With r2SCAN meta-GGA, we obtain for S segregated at the Σ9 (221)[1-10] symmetric tilt grain boundary in fcc Rh (one solute per 0.87 nm² of GB, occupying the most loosely packed Rh site) (remark: this method missed its lab check) an E_seg vs. substitutional solute in bulk Rh (E_seg < 0: segregation favored) of -0.90 eV.